* RuPdGe2 (No. 4), (001) biaxial strain, ε = -1.2%: PBE maximum first-shell bond length around palladium 3.084 Å, perpendicular strain ε⊥ along the (001) normal 2.076 %
* Co4Pd3Ni (No. 38), (001) biaxial strain, ε = -1%: PBEsol maximum first-shell bond length around palladium 2.779 Å, perpendicular strain ε⊥ along the (001) normal 0.912 %